Computed values

crystal; space group; system; method; remark; formation enthalpy [eV]
MgPbSnS3; No. 156; neutral Pb vacancy (V_Pb), 24-atom cell, from the pure elements; DFT-PBEsol; -; 0.95
NaBa3SbO6; No. 167; neutral Na vacancy (V_Na), 44-atom cell, from the pure elements; hybrid DFT (HSE06); doubtful: it includes the strain energy of another functional's geometry; 4.59
CsMnO6At; P312; neutral Cs interstitial, 27-atom cell, from the pure elements; DFT (r2SCAN); -; -2.50
Al3As2Sb; P1; neutral Al vacancy (site 3 of 6), 24-atom cell, from the pure elements; DFT (LDA); doubtful: it includes the strain energy of another functional's geometry; 3.39
Rh2Ga5; P-1; neutral B interstitial, 28-atom cell, Ga-rich; hybrid DFT (HSE06); doubtful: it includes the strain energy of another functional's geometry; 2.24
Fr4AuCl3; No. 65; neutral Fr vacancy (V_Fr) (next to 1 Au and 5 Cl), 32-atom cell, from the pure elements; DFT-PBEsol; -; 3.98
Ta2W2S3Se5; P3m1; neutral Se-on-S antisite (site 2 of 3), 36-atom cell, from the pure elements; DFT (r2SCAN); doubtful: it includes the strain energy of another functional's geometry; 0.39
Ge8SiC; No. 44; neutral Ge vacancy (V_Ge) (site 7 of 8), 50-atom cell, from the pure elements; DFT (r2SCAN); -; 1.80
ordered Hf3.5Zr0.5N3; No. 6; neutral N vacancy (V_N) (site 5 of 6), 28-atom cell, from the pure elements; SevenNet-l3i5 (machine-learned potential); -; 3.20
In4AlP2As3; No. 8; neutral Al antisite on the P site (Al_P) (next to 1 Al and 3 In), 30-atom cell, from the pure elements; DFT (r2SCAN); doubtful; 3.22
In3Al2AsSb4; No. 5; neutral Al vacancy (V_Al), 30-atom cell, from the pure elements; DFT (r2SCAN); -; 3.09
VNi14Ga; No. 123; neutral Ni vacancy (Vac_Ni) (site 3 of 5), 32-atom cell, from the pure elements; r2SCAN+rVV10; doubtful: it includes the strain energy of another functional's geometry; 1.95